Formula, System, Method, Remark, Result
InGaZnO4 with an amorphous structure, "In atom (bonded to 6 O; 3.98 Å from the defect) at an O vacancy holding one H (charge -1; as H on metal; the missing O was bonded to 3 In and 1 Ga; nearest metals Ga at 1.5 Å, Zn at 1.9 Å, Ga at 2.2 Å, Zn at 3.2 Å and Ga at 3.3 Å)", LAK on r2SCAN geometries, "such values missed their lab check, which had only other elements; a learned potential made the glass; metals trap two of the electrons, and in HSE06 such forms are almost never as stable as charge +1; the sign means little, as η is near 1", C_Q (e²qQ/h) of ¹¹⁵In 142 MHz
amorphous phase of In-Ga-Zn-O with 1:1:2 cation stoichiometry, "In atom (bonded to 5 O; to 6 O without the defect; 2.34 Å from the defect) at an O vacancy (charge 0; the missing O was bonded to 2 In and 2 Zn; nearest metals Zn at 1.7 Å, In at 1.7 Å, In at 2.3 Å, Zn at 3.0 Å and Ga at 3.5 Å)", r2SCAN, "such values missed their lab check, which had only other elements; a learned potential made the glass; the structure isn't a minimum in HSE06", C_Q (e²qQ/h) of ¹¹⁵In -233 MHz; η (EFG) 0.64
amorphous In-Zn oxide (In:Zn = 5:1), "In atom (bonded to 5 O at 2.03 to 2.43 Å), defect-free, quenched sample 1", HSE06 on r2SCAN geometries, "such values missed their lab check, which had only other elements; a learned potential made the glass", C_Q (e²qQ/h) of ¹¹⁵In 247 MHz
amorphous In-Ga-Zn oxide (In:Ga:Zn = 5:1:3), "In atom (with a share of the trapped electrons; neighbours O at 2.08, 2.22, 2.28 and 2.59 Å; nearest metal In at 2.84 Å; 2.0 Å from the defect) at an O vacancy (charge 0; the missing O was bonded to 3 In and 1 Ga; nearest metals In at 2.0 Å, In at 2.1 Å, In at 2.3 Å, Ga at 2.6 Å and In at 3.5 Å)", LAK on r2SCAN geometries, "such values missed their lab check, which had only other elements; a learned potential made the glass; it may ionize in a larger cell", C_Q (e²qQ/h) of ¹¹⁵In -387 MHz; η (EFG) 0.57